{"formula": "the reactant complex of the gas-phase oxidative addition Ru(CH2CHCHCH2)(CO)2 + HBr → RuH(CH2CHCHCH2)Br(CO)2", "case": "singlet", "xc": "ωB97X-D3(BJ)", "length of the Br–H bond that is cleaved in the reaction [Å]": 1.43, "MBO(Br–H) for the bond broken during the reaction": 0.95, "separation of the ruthenium and bromine atoms between which the reaction forms a bond [Å]": 2.62, "Mayer bond index of the Ru-Br bond that the reaction creates": 0.41, "separation of the ruthenium and hydrogen atoms between which the reaction forms a bond [Å]": 3.29, "Mayer bond index of the Ru-H bond that the reaction creates": 0.00}
{"formula": "gas-phase oxidative addition Ir(EtCp) + HBr → IrH(EtCp)Br", "xc": "ωB97X-D3(BJ)", "Br···H distance for the cleaved bond in the product [Å]": 2.81, "Br–H Mayer bond order in the product (broken bond)": 0.00, "distance between the newly bonded Ir and Br atoms in the product [Å]": 2.39, "Mayer's bond order for the new iridium-bromine bond in the reaction product": 0.91, "distance between the newly bonded Ir and H atoms in the product [Å]": 1.60, "Mayer's bond order for the new iridium-hydrogen bond in the reaction product": 0.93}